crystal, symmetry, theory, lowest q = 0 optical phonon frequency ν_opt (minus sign if imaginary) [cm^-1]
monoclinic BaAu2Sb2, P21/m, PET-OMat-S (machine-learned potential), 24.36